Calculated properties

Task: estimate the hybrid DFT (HSE06) result for K2Be2O3 (I2_13).
Answer: theoretical band gap 4.32 eV

Task: estimate the r2SCAN+rVV10 result for Y3Pd2Si3 (Cmcm).
Answer: theoretical band gap 0.00 eV